Simulation summary

optB88-vdW//rev-vdW-DF2 gives the reaction of WCl<sub>5</sub>(g) with 5/2 Al(CH<sub>3</sub>)<sub>3</sub>(g) to give W(s), 5/2 Al(CH<sub>3</sub>)Cl<sub>2</sub>(g) and 5/2 C<sub>2</sub>H<sub>6</sub>(g) (remark: this method missed its lab check, putting depositions too far uphill) an electronic reaction energy of -6.16 eV, a reaction free energy with each gas at 1 bar (200 °C) of -6.44 eV, a reaction free energy with each gas at 1 bar (300 °C) of -6.53 eV and a reaction free energy with each gas at 1 bar (400 °C) of -6.62 eV. r²SCAN+rVV10//rev-vdW-DF2 predicts that the reaction 3 Al(N(CH3)2)3(g) + 2 NiCp(NO)(g) + 9/2 H2(g) → Ni2Al3(s) + 2 CpH(g) + 3 HN(CH3)2(g) + 6 CH3NCH2(g) + 2 NH3(g) + 2 H2O(g) (remark: this method missed its lab check, putting depositions too far uphill) has an electronic reaction energy of -0.29 eV, a reaction free energy with each gas at 1 bar (200 °C) of -4.91 eV, a reaction free energy with each gas at 1 bar (300 °C) of -5.92 eV and a reaction free energy with each gas at 1 bar (400 °C) of -6.91 eV. RPBE//rev-vdW-DF2 predicts that the reaction 9 Cu(dmap)2(g) + 15 [AlH(CH3)2]2(g) → Cu9Al4(s) + 18 Al(dmap)(CH3)2(g) + 8 Al(CH3)3(g) + 15 H2(g) (dmap: 1-dimethylamino-2-propoxide) (remark: this method missed its lab check, putting depositions too far uphill) has an electronic reaction energy of -33.31 eV, a reaction free energy with each gas at 1 bar (200 °C) of -43.74 eV, a reaction free energy with each gas at 1 bar (300 °C) of -45.78 eV and a reaction free energy with each gas at 1 bar (400 °C) of -47.84 eV. optB88-vdW//rev-vdW-DF2 gives the reaction of one CoH(PF<sub>3</sub>)<sub>4</sub>, one Si<sub>2</sub>Cl<sub>6</sub> and 5/2 H<sub>2</sub>, all in the gas phase, to give one solid CoSi<sub>2</sub> plus 4 gaseous PF<sub>3</sub> and 6 gaseous HCl (remark: this method missed its lab check, putting depositions too far uphill) an electronic reaction energy of 5.48 eV, a reaction free energy with each gas at 1 bar (200 °C) of 1.13 eV, a reaction free energy with each gas at 1 bar (300 °C) of 0.29 eV and a reaction free energy with each gas at 1 bar (400 °C) of -0.54 eV. optB88-vdW//rev-vdW-DF2 gives the reaction TiCpCl3(g) + 7 SiH2I2(g) → TiSi2(s) + CpH(g) + 7/2 SiI4(g) + 3/2 SiCl2(g) + 13/2 H2(g) (remark: this method missed its lab check, putting depositions too far uphill) an electronic reaction energy of 2.99 eV, a reaction free energy with each gas at 1 bar (200 °C) of 0.76 eV, a reaction free energy with each gas at 1 bar (300 °C) of 0.35 eV and a reaction free energy with each gas at 1 bar (400 °C) of -0.07 eV. RPBE//rev-vdW-DF2 predicts that the reaction NiCp(NO)(g) + Al(CH3)3(g) → NiAl(s) + CpH(g) + CO(g) + 1/2 N2(g) + 2 CH4(g) (remark: this method missed its lab check, putting depositions too far uphill) has an electronic reaction energy of -2.95 eV, a reaction free energy with each gas at 1 bar (200 °C) of -4.39 eV, a reaction free energy with each gas at 1 bar (300 °C) of -4.67 eV and a reaction free energy with each gas at 1 bar (400 °C) of -4.94 eV. optB88-vdW//rev-vdW-DF2 predicts that the reaction Cu(hfac)(cod)(g) + 8 O3(g) + 5/2 H2(g) → Cu(s) + cod(g) + 5 CO2(g) + 8 O2(g) + 6 HF(g) (cod: 1,5-cyclooctadiene, hfac: hexafluoroacetylacetonate) (remark: this method missed its lab check, putting depositions too far uphill) has an electronic reaction energy of -30.07 eV, a reaction free energy with each gas at 1 bar (200 °C) of -35.95 eV, a reaction free energy with each gas at 1 bar (300 °C) of -37.24 eV and a reaction free energy with each gas at 1 bar (400 °C) of -38.50 eV. rev-vdW-DF2 gives the reaction 5 MoCl4(g) + 29/3 SiH3CH3(g) → Mo5Si3(s) + 20/3 SiCl3CH3(g) + 13 H2(g) + 3 CH4(g) (remark: this method missed its lab check, putting depositions too far uphill) an electronic reaction energy of -19.53 eV, a reaction free energy with each gas at 1 bar (200 °C) of -22.27 eV, a reaction free energy with each gas at 1 bar (300 °C) of -22.79 eV and a reaction free energy with each gas at 1 bar (400 °C) of -23.35 eV.